Computed values

1. ZnGaCr4S8 [F-43m]: r2SCAN formation energy -1.01 eV per atom